First-principles data

formula; space group; functional; calculated minimum direct gap minus fundamental gap from G0W0, excluding exciton binding [eV]
Ga4B6O15; R3; G0W0 from r2SCAN; 0.32
KVO3·H2O; Pnma; G0W0 from r2SCAN; 0.09
RbInBr4; I41/a; G0W0 from r2SCAN; 0.00
Lu2B4O8(C2O4); P-1; G0W0 from r2SCAN; 0.02
K2ZnI4; P21; G0W0 from r2SCAN; 0.00
Cs2SiH2Br4; I4/mmm; G0W0 from r2SCAN; 0.08
BeSO4; I-43d; G0W0 from r2SCAN; 0.05
CsBrCl2; Pnma; G0W0 from r2SCAN; 0.05
KNa2BO3; Pmmn; G0W0 from r2SCAN; 0.34
(N2S3)(AsF6)2; P1; G0W0 from r2SCAN; 0.00
CdAlCl4; P-3; G0W0 from r2SCAN; 0.29
Bi2Sn2Se2S3; P-3m1; G0W0 from r2SCAN; 0.00